Cd2SnZn2Te5 (Cm), neutral Te vacancy (next to 2 Zn), 30-atom cell, from the pure elements
functional: OFR2
remark: doubtful: it includes the strain energy of another functional's geometry
formation energy: 1.22 eV

ordered Zr0.2Ti0.8Se2 (P-3m1), neutral titanium vacancy (V_Ti) (site 1 of 2), 45-atom cell, chemical potentials of the pure elements
functional: HSE06+D3(BJ)
remark: doubtful: it includes the strain energy of another functional's geometry
formation energy: 7.56 eV

Sc2HfN3 (P-3m1), neutral scandium vacancy (V_Sc), 24-atom cell, chemical potentials of the pure elements
functional: DFT-PBEsol
formation energy: 5.55 eV

Ta2WMo (Fm-3m), neutral W-on-Mo antisite, 32-atom cell, from the pure elements
functional: DFT-HSE06
remark: doubtful: it includes the strain energy of another functional's geometry
formation energy: 0.21 eV

Sr3TaGa2O9 (P-3m1), neutral strontium vacancy (V_Sr) (site 1 of 2), 30-atom cell, chemical potentials of the pure elements
functional: DFT-HSE06
remark: doubtful: it includes the strain energy of another functional's geometry
formation energy: 10.67 eV

MnFe4Co2Ni (I4/mmm), neutral nickel vacancy (V_Ni), 32-atom cell, chemical potentials of the pure elements
functional: DFT-r2SCAN
formation energy: 1.76 eV

Mg7CuO8 (P4/mmm), neutral oxygen vacancy (V_O) (site 1 of 4), 64-atom cell, chemical potentials of the pure elements
functional: DFT-r2SCAN
formation energy: 6.11 eV

AuCu5 (Cmmm), neutral copper vacancy (V_Cu) (site 1 of 3), Au-rich environment, 36 atoms per supercell
functional: PET-MAD-S 1.6 (machine-learned potential)
formation energy: 0.75 eV

LaInPo2 (Amm2), neutral interstitial copper atom (Cu_i), 24-atom cell, chemical potentials of the pure elements
functional: r2SCAN+D3(BJ)+SOC
remark: doubtful: it includes the strain energy of another functional's geometry
formation energy: 1.34 eV

Ba2PdAu6Si (R-3m), neutral barium vacancy (V_Ba), 30-atom cell, chemical potentials of the pure elements
functional: PET-OMAD-S (machine-learned potential)
formation energy: 3.28 eV

L12 MnPd3 (Pm-3m), neutral Pd-on-Mn antisite, 32-atom cell, Mn-rich
functional: DFT-HSE06
remark: doubtful: it includes the strain energy of another functional's geometry
formation energy: 2.22 eV

Sn8Si7C (Cm), neutral interstitial tin (Sn_i), 48-atom cell, chemical potentials of the pure elements
functional: DFT-PBEsol
remark: doubtful
formation energy: 0.94 eV

Pd12CuSn3 (P4/mmm), neutral copper antisite on the tin site (Cu_Sn) (site 2 of 2), 32-atom cell, chemical potentials of the pure elements
functional: optB86b-vdW
remark: doubtful: it includes the strain energy of another functional's geometry
formation energy: 1.91 eV

C14 Be2W (P6_3/mmc), neutral beryllium antisite on the tungsten site (Be_W), W-rich environment, 36 atoms per supercell
functional: DFT (LDA)
remark: doubtful: it includes the strain energy of another functional's geometry
formation energy: 2.89 eV

K2Li2PbO4 (C2/m), neutral potassium vacancy (V_K), 27-atom cell, chemical potentials of the pure elements
functional: DFT-HSE06
remark: doubtful: it includes the strain energy of another functional's geometry
formation energy: 3.53 eV

FePt6Cu (Fm-3m), neutral iron antisite on the copper site (Fe_Cu), 32-atom cell, chemical potentials of the pure elements
functional: DFT-PBEsol
remark: not the ground state
formation energy: -0.50 eV

huntite-type NdAl3B4O12, neutral boron antisite on the aluminum site (B_Al), 40-atom cell, chemical potentials of the pure elements
functional: SevenNet-l3i5+D3(BJ) (machine-learned potential)
formation energy: 4.09 eV

InGa5PAs5 (Pm), neutral gallium vacancy (V_Ga) (site 3 of 5), 24-atom cell, chemical potentials of the pure elements
functional: DFT-PBEsol
remark: doubtful
formation energy: 3.25 eV

V5Ga3 (I-4m2), neutral interstitial hydrogen atom (H_i), V-rich environment, 32 atoms per supercell
functional: DFT-r2SCAN
remark: doubtful: the cell's symmetry or starting geometry may have kept it from a lower structure
formation energy: 0.40 eV

RuSn (Pm-3m), neutral Ru vacancy, 32-atom cell, Sn-rich
functional: DFT-r2SCAN
formation energy: 0.16 eV

CuCd2GaS4 (Cm), neutral copper vacancy (V_Cu), 32-atom cell, chemical potentials of the pure elements
functional: DFT-r2SCAN
formation energy: 1.03 eV

Nb2Ru3Ni3Al4 (P1), neutral Nb-on-Ru antisite (site 1 of 3), 36-atom cell, from the pure elements
functional: DFT-PBEsol
remark: doubtful: it relaxed to a cell whose proportions differ from the given one's by over 8%
formation energy: 1.02 eV

Pd3AuP8 (R-3), neutral interstitial oxygen atom (O_i), 24-atom cell, chemical potentials of the pure elements
functional: BEEF-vdW
remark: doubtful: it includes the strain energy of another functional's geometry
formation energy: -0.10 eV

Fe8Pt3Ni (Pmmm), neutral Ni vacancy, 48-atom cell, from the pure elements
functional: SevenNet-l3i5 (machine-learned potential)
formation energy: 0.73 eV